| compound | system | method | magnetization integrated over the atomic spheres of the SiHCl at 291.97 fs [μB] |
|---|---|---|---|
| initially bare Si(100), with buckled dimers (p(2×2)), then modified (added HCl: 5.1 per nm²) | recoil ejection of SiHCl from the surface, kick along the outward normal to the group SiHCl as a whole, which has 2 Si-Si bonds to the surface and whose Si lies 1.93 Å below the highest atom, 1.18 nm² cell at 0 K, one trajectory after a recoil of 6.046 eV | r2SCAN molecular dynamics | 0.00 |